Calculations on the C₃TaTi₂ (001) surface in Immm with DFT-r2SCAN yield an E_vac − EF of 3.86 eV.